trigonal Y$_{2}$CuAl$_{3}$ [P3m1, No. 156] by r2SCAN+D3(BJ)-ATM => N(E) within ~0.2 eV of E$_{F}$ 0.394 states/eV per atom
trigonal Y$_{3}$PBi$_{2}$(10$\bar{1}$0) slab [P$\bar{3}$m1, No. 164], 14.6 Å slab by N12 => N(E) within ~0.2 eV of E$_{F}$ 0.399 states/eV per atom
tetragonal Ca$_{5}$ZnIn$_{4}$(110) slab [P4/mmm, No. 123], 10.7 Å slab by DFT-PBEsol (remark: doubtful: the cells may differ in a second way, such as a distortion that only some of them made, so their differences needn't come from the stated change) => N(E) within ~0.2 eV of E$_{F}$ 0.580 states/eV per atom
V2Ru [Cmcm] by MS1 => N(E) within ~0.2 eV of E$_{F}$ 0.620 states/eV per atom